## white tin (elemental tin), (001)-plane biaxial strain: +2.4%, cell clamped out of plane
r²SCAN results
remark: doubtful
E_strained − E_unstrained: 11.53 meV atom⁻¹

## rock-salt LaP in Fm-3m, +1.5% uniaxial strain along [001]
r²SCAN results
E_strained − E_unstrained: 2.924 meV atom⁻¹
σ (uniaxial, tension positive): 2.180 GPa